compound & system & method & remark & vertical CTL from q = 0 to q = -1 with respect to the Si₀.₅Ge₀.₅ VBM [eV] & energy gained by relaxing the defect in charge state -1 from the geometry of charge state 0 [eV] & configuration coordinate displacement ΔQ for the 0/-1 transition [amu^½ Å] \\
\hline
extra hydrogen atom in an interstitial position near the boundary between HfO₂/SiO₂ and the (001) face of Si₀.₅Ge₀.₅ strained to match silicon & a-SiO₂, 1.3 Å from interface 1 = upper Si₀.₅Ge₀.₅(001) surface in contact with SiO₂, 1-fold Si-bonded in the +1 state, 1-fold in the -1 state & DFT-HSE06 & one site in one model; one charge is only metastable; its rebonding leaves an atom further out short of a bond; this method missed its lab check; includes rebonding & 0.81 & 1.01 & 18.9 \\